Calculated properties

According to DFT (r2SCAN), O-site vacancy in a low-density amorphous InGaZnO₄ model (5.53 g/cm³) (168-atom sample no. 8, Fermi level at the conduction band minimum, against ½O2) (remark: a learned potential made the glass; not checked against measurements) has a lowest formation energy plus long-range migration barrier (charge +2) of 3.92 eV.

According to DD-PBE0, interstitial hydrogen in amorphous gallium zinc oxide (Ga:Zn = 1:5) (150-atom sample no. 3, Fermi level at the conduction band minimum, against ½H2) (remark: a learned potential made the glass; the activation energy is too high, to judge by measurements) has a lowest formation energy plus long-range migration barrier (charge +1) of 0.83 eV.